DFT results

PBE+D3(BJ) gives an ultrathin sheet of PtSSe (bilayer, one layer rotated by 180°, Se directly above Se) an interlayer binding energy of the bilayer of 0.505 J/m². PET-MAD-S 1.6+D3(BJ) (machine-learned potential) gives an ultrathin sheet of BiSbTe3 (two monolayers in the same orientation, tellurium above tellurium) an interlayer binding energy of the bilayer of 0.181 J/m². PBE+D3(BJ) predicts that an ultrathin sheet of ordered In0.5Ga0.5Se (bilayer, one layer rotated by 180°, Se directly above Se) has an interlayer binding energy of the bilayer of 0.195 J/m². revPBE+D3(BJ) predicts that a sheet of CuI (two layers, parallel, I over I) has an interlayer binding energy of the bilayer of 0.318 J/m². PBE+D3(BJ) predicts that an ultrathin sheet of MoTe2 (double layer, 180° relative rotation, Te facing a hollow of the other layer) has an interlayer binding energy of the bilayer of 0.493 J/m². PBE+D3(BJ) predicts that an ultrathin sheet of GaInSeTe (180°-twisted bilayer, Se-on-In stacking) has an interlayer binding energy of the bilayer of 0.298 J/m². SevenNet-l3i5+D3(BJ) (machine-learned potential) predicts that an ultrathin sheet of GeSSe (two monolayers in the same orientation, selenium above selenium) has an interlayer binding energy of the bilayer of 0.347 J/m². PBE+D3(BJ) predicts that an ultrathin sheet of Cr2S2Se (two stacked monolayers, same orientation, sulfur above deeper-lying sulfur) (remark: doubtful: the reference from which the result counts may be unsound) has an interlayer binding energy of the bilayer of 0.678 J/m². PBE+D3(BJ) gives a sheet of BiSbSTe2 (two layers, turned 180°, Te over Sb) an interlayer binding energy of the bilayer of 0.407 J/m². PBE+D3(BJ) predicts that an ultrathin sheet of WSTe (double layer, 180° relative rotation, S facing a hollow of the other layer) has an interlayer binding energy of the bilayer of 0.530 J/m². rVV10 predicts that a sheet of InS (two layers, turned 180°, S over a hollow) has an interlayer binding energy of the bilayer of 0.319 J/m². DFT-PBEsol predicts that an ultrathin sheet of GeBi2SeTe3 (double layer, 180° relative rotation, Se over a deeper Te site) (remark: doubtful: it includes the strain energy of another functional's geometry) has an interlayer binding energy of the bilayer of 0.223 J/m².